DFT results

[DFT-LDA] Ge2N2O in Cm, Zn substituting for Ge, 1 in 12 (remark: doubtful: it includes the strain energy of another functional's geometry): substitution energy E_sub = 4.7 eV
[rev-vdW-DF2] trigonal TaSn4S6Se4 in P3m1, bismuth-for-tin substitution (Bi_Sn) (site 2 of 4), 1 out of 12 (remark: doubtful: it includes the strain energy of another functional's geometry): substitution energy E_sub = 0.9 eV
[r2SCAN meta-GGA] hexagonal LaCu3Ge2 in P63/mmc, gallium-for-germanium substitution (Ga_Ge), 1 out of 12: substitution energy E_sub = 0.0 eV
[DFT (PBEsol)] hexagonal cuprous phosphide, sulfur-for-phosphorus substitution (S_P), 1 out of 6: substitution energy E_sub = 0.7 eV
[r2SCAN+D3(BJ)] monoclinic Hf3TiSe6Te2 in P2/m, antimony-for-selenium substitution (Sb_Se) (next to 3 Hf), 1 out of 24: substitution energy E_sub = 2.6 eV
[r2SCAN meta-GGA] rhombohedral BeHgZn2S4 in R3m, copper-for-zinc substitution (Cu_Zn) (site 2 of 2), 1 out of 8: substitution energy E_sub = 1.5 eV
[r2SCAN+SOC] LaAlGe in P63/mmc, Zr substituting for La (site 1 of 2), 1 in 12: substitution energy E_sub = 1.7 eV
[DFT (PBEsol)] ZrPd7As2 in Fmmm, Au substituting for Pd (12-fold site), 1 in 21: substitution energy E_sub = 0.7 eV
[SevenNet-l3i5 (machine-learned potential)] GdNbO4 in C2/c, P substituting for O (3-fold site), 1 in 16: substitution energy E_sub = 6.1 eV
[PET-OMat-S (machine-learned potential)] Y2Co5Ni5 in Pmmm, Pd substituting for Ni (next to 4 Co and 4 Ni), 1 in 10: substitution energy E_sub = -0.3 eV
[WC] rhombohedral MgSnGe2O6 in R3, bismuth-for-germanium substitution (Bi_Ge) (site 2 of 2), 1 out of 8 (remark: doubtful: it includes the strain energy of another functional's geometry): substitution energy E_sub = 2.1 eV
[r2SCAN meta-GGA] orthorhombic WMo3CrC5 in Amm2, copper-for-chromium substitution (Cu_Cr), 1 out of 5: substitution energy E_sub = 3.4 eV
[r2SCAN meta-GGA] R-Nb2O5 in C2/m, Se substituting for O (next to 3 Nb), 1 in 30: substitution energy E_sub = 5.0 eV
[optB88-vdW] D022 tantalum trialuminide, mercury-for-aluminum substitution (Hg_Al) (site 1 of 2), 1 out of 27 (remark: doubtful: it includes the strain energy of another functional's geometry): substitution energy E_sub = 1.5 eV
[r2SCAN meta-GGA] tetragonal CsRb2IrO4 in I-4m2, fluorine-for-oxygen substitution (F_O), 1 out of 16: substitution energy E_sub = -2.1 eV
[DFT (PBEsol)] fcc iron, substitutional platinum dopant (Pt_Fe), 1 out of 27 (remark: doubtful): substitution energy E_sub = -0.1 eV
[PET-MAD-S 1.6 (machine-learned potential)] Nb4O5 in P42/nmc, V substituting for Nb, 1 in 16: substitution energy E_sub = 0.7 eV
[r2SCAN+SOC] trigonal titanium disilicide in P3212, bismuth-for-silicon substitution (Bi_Si), 1 out of 18 (remark: doubtful: it includes the strain energy of another functional's geometry): substitution energy E_sub = 2.2 eV
[MACE-MPA-0 (machine-learned potential)] PtPdTe3S, gold-for-platinum substitution (Au_Pt) in a sheet, 1 out of 4 (remark: doubtful: it includes the strain energy of another functional's geometry): substitution energy E_sub = 1.2 eV
[DFT (PBEsol)] monoclinic WRuCu2Al6 in C2, iron-for-copper substitution (Fe_Cu) (14-fold site), 1 out of 6: substitution energy E_sub = -0.2 eV
[HSE06 hybrid DFT] eulytine (bismuth orthosilicate), silver-for-silicon substitution (Ag_Si), 1 out of 6 (remark: doubtful: it includes the strain energy of another functional's geometry): substitution energy E_sub = 12.9 eV
[r2SCAN meta-GGA] hexagonal Zr3TiWSi3 in P-6c2, hafnium-for-zirconium substitution (Hf_Zr), 1 out of 12: substitution energy E_sub = 0.1 eV
[HSE06 hybrid DFT] monoclinic Cd3SbBr3 in Pm, lithium-for-cadmium substitution (Li_Cd) (site 1 of 3), 1 out of 12 (remark: doubtful): substitution energy E_sub = -0.7 eV
[r2SCAN+SOC] CaZn2Sb2 in Amm2, Si substituting for Sb (8-fold site), 1 in 12 (remark: doubtful: it includes the strain energy of another functional's geometry): substitution energy E_sub = 1.0 eV